Task: estimate the DFT-r2SCAN result for orthorhombic TiMoPt2 in Pmma, #51.
Answer: ΔEf -0.70 eV/atom

Task: estimate the r²SCAN+rVV10 result for tetragonal ThCu5Sb3 in P4/nmm, #129.
Answer: ΔEf -0.12 eV/atom

Q: What does r²SCAN+rVV10 give for triclinic Cu3InAlBi3 in P-1, #2?
A: The ΔEf is -0.07 eV/atom.

Q: What does DFT-r2SCAN give for TaFe2Rh in P4mm?
A: The ΔEf is -0.23 eV/atom.

Task: estimate the r²SCAN+rVV10 result for orthorhombic NiZnP in Pnma, #62.
Answer: ΔEf -0.29 eV/atom

Task: estimate the r²SCAN+rVV10 result for monoclinic Ni3CuGaGe3 in Pm, #6.
Answer: ΔEf -0.20 eV/atom

Task: estimate the DFT-HSE06 result for rhombohedral BiPuO4 in R-3m, #166.
Answer: ΔEf -2.10 eV/atom

Q: What does DFT-r2SCAN give for monoclinic Cu3ScO3 in P2/c, #13?
A: The ΔEf is -1.64 eV/atom.

Task: estimate the r²SCAN+rVV10 result for orthorhombic Sn2Sb2O5 in C222_1, #20.
Answer: ΔEf -1.52 eV/atom

Q: What does DFT-HSE06 give for LiLu(NO3)4 in P1?
A: The ΔEf is -0.93 eV/atom.

Q: What does r²SCAN+rVV10 give for triclinic Ag2CuSbO4 in P1, #1?
A: The ΔEf is -0.90 eV/atom.

Q: What does DFT-r2SCAN give for ReFeNi2 in Cmcm?
A: The ΔEf is 0.07 eV/atom.

Task: estimate the DFT-r2SCAN result for monoclinic NiInC in Pm, #6.
Answer: ΔEf -0.07 eV/atom

Task: estimate the DFT-r2SCAN result for monoclinic Cu7Fe10TcO24 in C2/m, #12.
Answer: ΔEf -1.34 eV/atom

Q: What does r²SCAN+rVV10 give for triclinic MgNb2RuSe6 in P-1, #2?
A: The ΔEf is -0.96 eV/atom.

Q: What does DFT-r2SCAN give for rhombohedral Ga6AlAs7 in R3, #146?
A: The ΔEf is -0.48 eV/atom.

Task: estimate the r²SCAN+rVV10 result for orthorhombic Bi2IrO5 in Pbam, #55.
Answer: ΔEf -1.15 eV/atom

Task: estimate the DFT-r2SCAN result for triclinic GeN in P-1, #2.
Answer: ΔEf -0.05 eV/atom

Task: estimate the DFT-r2SCAN result for orthorhombic CoPN2 in Fdd2, #43.
Answer: ΔEf -0.19 eV/atom

Q: What does DFT-r2SCAN give for orthorhombic WFeB in Pnma, #62 (treated as non-magnetic)?
A: The ΔEf is -0.19 eV/atom.

Task: estimate the r²SCAN+rVV10 result for orthorhombic Sc3ZrO5N in I2_12_12_1, #24.
Answer: ΔEf -3.53 eV/atom

Q: What does r²SCAN+U give for triclinic Cu2NiO3 in P-1, #2?
A: The ΔEf is -0.93 eV/atom.

Task: estimate the DFT-r2SCAN result for orthorhombic germanium nitride (Ge3N4) in Cmcm, #63.
Answer: ΔEf 0.42 eV/atom
As measured, Ge3N4 (phase not stated) has a formation enthalpy of -65.3 kJ/mol (298 K).

Task: estimate the r²SCAN+U result for tetragonal Mn2Cr3O10 in P4_2/mnm, #136.
Answer: ΔEf -1.97 eV/atom